With PBEsol, we obtain for Na4AuIBrCl [P2/m] (-0.8% uniaxial strain along [001]) a strain energy per atom of 0.135 meV atom⁻¹ and a σ (uniaxial, tension positive) of -0.201 GPa.

With TM, we obtain for NaCl-type gallium(III) nitride (+4.5% biaxial strain in the (110) plane) a strain energy per atom of 54.20 meV atom⁻¹ and a mean biaxial stress (tension positive) of 20.34 GPa.

Calculations on TiIr [Cmmm] (-0.75% biaxial strain in the (001) plane) with MACE-MPA-0 (machine-learned potential) yield a strain energy per atom of 2.013 meV atom⁻¹ and a mean biaxial stress (tension positive) of -2.865 GPa.

Calculations on Cd5ZnSeS3Te2 [Cm] (-3% biaxial strain in the (010) plane) with r²SCAN+D4 yield a strain energy per atom of 11.13 meV atom⁻¹ and a mean biaxial stress (tension positive) of -2.026 GPa.

Calculations on strontium dialuminate (SrAl4O7) [C2/c] (+2% biaxial strain in the (001) plane) with CHGNet 0.3.0+D3(BJ) (machine-learned potential) yield a strain energy per atom of 5.279 meV atom⁻¹ and a mean biaxial stress (tension positive) of 3.127 GPa.

Calculations on SrZn2F6 [C2/m] (+2.4% biaxial strain in the (001) plane) with SevenNet-l3i5+D3(BJ) (machine-learned potential) yield a strain energy per atom of 4.565 meV atom⁻¹ and a mean biaxial stress (tension positive) of 1.986 GPa.

With PBEsol, we obtain for AlBN2 [P-4m2] (-1% biaxial strain in the (001) plane) a strain energy per atom of 2.750 meV atom⁻¹ and a mean biaxial stress (tension positive) of -5.344 GPa.

With TM, we obtain for BaAg2SnS2Se2 [C2] (+1% biaxial strain in the (001) plane) a strain energy per atom of 0.743 meV atom⁻¹ and a mean biaxial stress (tension positive) of 0.461 GPa.

With LDA, we obtain for Zr3N4 [R-3m] (+1.6% biaxial strain in the (0001) plane) a strain energy per atom of 8.647 meV atom⁻¹ and a mean biaxial stress (tension positive) of 7.099 GPa.

With r2SCAN, we obtain for BaSrCu2S2F2 [P4mm] (+2.4% shear strain between [110] and [001]) a strain energy per atom of 1.264 meV atom⁻¹ and a shear stress of 0.946 GPa.

With PBEsol, we obtain for ZrSi2C3 [Imm2] (-3.6% biaxial strain in the (100) plane, other dimensions held) a strain energy per atom of 51.65 meV atom⁻¹ and a mean biaxial stress (tension positive) of -20.36 GPa.

With PET-OMAD-S (machine-learned potential), we obtain for Mg3ZnSeTe3 [Cm] (+0.75% biaxial strain in the (100) plane) a strain energy per atom of 0.751 meV atom⁻¹ and a mean biaxial stress (tension positive) of 0.520 GPa.

Calculations on Sn3InO [Pm-3m] (-2% biaxial strain in the (001) plane) with PBEsol (remark: doubtful) yield a strain energy per atom of 7.337 meV atom⁻¹.

Calculations on rutile stannic oxide [P42/mnm] (-3.6% biaxial strain in the (100) plane) with PET-OMat-S+D3(BJ) (machine-learned potential) yield a strain energy per atom of 26.36 meV atom⁻¹ and a mean biaxial stress (tension positive) of -9.197 GPa.

Calculations on MgHgS2 [P3m1] (+0.75% uniaxial strain along [1-100]) with PET-OMAD-S (machine-learned potential) yield a strain energy per atom of 0.191 meV atom⁻¹ and a σ (uniaxial, tension positive) of 0.334 GPa.

Calculations on montroydite (mercury(II) oxide) [Pnma] (+2.25% shear strain between [100] and [001]) with PET-OMAD-S+D3(BJ) (machine-learned potential) yield a strain energy per atom of 0.292 meV atom⁻¹ and a shear stress of 0.269 GPa.

With r2SCAN, we obtain for YP5 [P21/m] (-1.6% uniaxial strain along [010]) a strain energy per atom of 2.621 meV atom⁻¹ and a σ (uniaxial, tension positive) of -2.558 GPa.

Calculations on GaAl3BAs5 [R3m] (-0.75% biaxial strain in the (0001) plane) with r2SCAN yield a strain energy per atom of 1.312 meV atom⁻¹ and a mean biaxial stress (tension positive) of -1.344 GPa.

Calculations on TaNbSi2C4 [P3m1] (-3% biaxial strain in the (10-10) plane) with LDA yield a strain energy per atom of 30.85 meV atom⁻¹ and a mean biaxial stress (tension positive) of -14.33 GPa.

Calculations on Rb2PbCd2Se4 [C2/m] (+3% uniaxial strain along [010], other dimensions held) with PET-OMat-S+D3(BJ) (machine-learned potential) yield a strain energy per atom of 4.271 meV atom⁻¹ and a σ (uniaxial, tension positive) of 1.449 GPa.

With MACE-MPA-0 (machine-learned potential), we obtain for FeB-type titanium monosilicide (+1% biaxial strain in the (001) plane, other dimensions held) a strain energy per atom of 3.142 meV atom⁻¹ and a mean biaxial stress (tension positive) of 3.338 GPa.

With PBEsol, we obtain for scheelite-type lutetium orthovanadate [I41/a] (+1% biaxial strain in the (110) plane, other dimensions held) a strain energy per atom of 2.441 meV atom⁻¹ and a mean biaxial stress (tension positive) of 3.419 GPa.

Calculations on HfTi2Te6 [P-31m] (-3% biaxial strain in the (0001) plane, other dimensions held) with HSE06+D3(BJ) (remark: doubtful) yield a strain energy per atom of 17.65 meV atom⁻¹.

Calculations on baddeleyite-type NbNO [P21/c] (+1.5% biaxial strain in the (010) plane) with PBEsol yield a strain energy per atom of 6.748 meV atom⁻¹ and a mean biaxial stress (tension positive) of 6.727 GPa.

With MACE-MPA-0 (machine-learned potential), we obtain for FeCo2AlC [P4/mmm] (+2% biaxial strain in the (100) plane, other dimensions held) a strain energy per atom of 12.11 meV atom⁻¹ and a mean biaxial stress (tension positive) of 8.862 GPa.

With GFN1-xTB (tight binding), we obtain for beta-tin [I41/amd] (+2% biaxial strain in the (110) plane, other dimensions held) a strain energy per atom of 13.35 meV atom⁻¹ and a mean biaxial stress (tension positive) of 4.591 GPa.

Calculations on Cd5S3Te2 [I-4m2] (-2.25% uniaxial strain along [001]) with PBEsol yield a strain energy per atom of 0.986 meV atom⁻¹ and a σ (uniaxial, tension positive) of -0.484 GPa.

With rev-vdW-DF2, we obtain for NiAs-type magnesium telluride (+3% shear strain between [1-100] and [11-20]) a strain energy per atom of 1.357 meV atom⁻¹ and a shear stress of 0.624 GPa.

Calculations on RbCrS2 [R3m] (+2% biaxial strain in the (10-10) plane) with SevenNet-l3i5 (machine-learned potential) yield a strain energy per atom of 5.619 meV atom⁻¹ and a mean biaxial stress (tension positive) of 2.018 GPa.

With PET-OMAD-S (machine-learned potential), we obtain for Hg4ZnSe2Te3 [Imm2] (+3% shear strain between [001] and [010]) a strain energy per atom of 1.816 meV atom⁻¹ and a shear stress of 0.627 GPa.

With PBEsol+D3(BJ), we obtain for Sr2IrH5 [I4mm] (+3.6% uniaxial strain along [001], other dimensions held) a strain energy per atom of 5.054 meV atom⁻¹ and a σ (uniaxial, tension positive) of 3.426 GPa.

Calculations on CsCl-type KH [Pm-3m] (-2.4% biaxial strain in the (001) plane) with PBEsol yield a strain energy per atom of 4.181 meV atom⁻¹ and a mean biaxial stress (tension positive) of -1.444 GPa.